First-principles data

formula & system & functional & remark & result \\
\hline
an adlayer of Me-amd on Al-terminated Ni2Al3(10-11) & 1.93 nm² cell, Me-amd: N,N'-dimethylacetamidinate & rev-vdW-DF2 & not checked against measurements & adsorbate formation energy, averaged over all adsorbates at 0.5/nm², with respect to CH4(g), NH3(g) and H2(g) 1.83 eV; adsorbate formation energy, averaged over all adsorbates at 1.0/nm², with respect to CH4(g), NH3(g) and H2(g) 1.85 eV; adsorbate formation energy, averaged over all adsorbates at 1.6/nm², with respect to CH4(g), NH3(g) and H2(g) 1.87 eV; adsorbate formation energy, averaged over all adsorbates at 2.1/nm², with respect to CH4(g), NH3(g) and H2(g) 1.88 eV; adsorbate formation energy, averaged over all adsorbates at 2.6/nm², with respect to CH4(g), NH3(g) and H2(g) 1.98 eV; adsorbate formation energy, averaged over all adsorbates at 3.1/nm², with respect to CH4(g), NH3(g) and H2(g) 2.08 eV \\
an adlayer of C2H5 on Al/Cu-terminated η2-CuAl(001) (axes b < c < a) & 1.23 nm² cell & r2SCAN+rVV10//rev-vdW-DF2 & not checked against measurements; the surface itself rearranges; a forced packing, past saturation & average formation energy per adsorbate at a coverage of 8.9 nm⁻², relative to gas-phase CH4 and H2 1.65 eV \\